{"compound": "wurtzite silicon carbide", "system": "+1% biaxial strain in the (0001) plane", "method": "PET-OMAD-S (machine-learned potential)", "E(ε) − E(0) [meV atom⁻¹]": 3.876, "half-trace of the in-plane stress tensor (compression negative) [GPa]": 5.796}
{"compound": "AuCuSn2", "space_group": "Pmma", "method": "DFT (PBEsol)", "formation energy [eV/atom]": -0.12}